Crystal  Space group  System  Method  Work function Φ [eV]
platinum nickel silicide PtNiSi2  Pmn21, orthorhombic  (100) slab, 7.0 Å thick layer  r2SCAN  4.92